According to r2SCAN+rVV10, the reaction N-H* + MoO2Cl2 → N-MoO2Cl* + HCl at a full inhibitor layer of benzotriazole (bound by benzotriazole + NH2* → C6H4N3* + NH3; 3.4 per nm²) on amorphous Si3N4 with 4.3 NH2 and 4.3 NH per nm² (1.16 nm² cell) (remark: an unconfirmed saddle; one patch of a glass that a learned potential made; the slab has a lower form) has a Bader charge of the reacting N atom at the transition state of -2.00 e, a Bader charge of the reacting H atom at the transition state of 0.41 e, a Bader charge of the reacting Mo atom at the transition state of 2.49 e and a Bader charge of the reacting Cl atom at the transition state of -0.51 e.